Calculated properties

| compound | space group | method | V/N [Å³ per atom] |
|---|---|---|---|
| C2 Cl4 N3 P1 | No. 63 | PET-MAD-S 1.6+D3(BJ) (machine-learned potential) | 19 |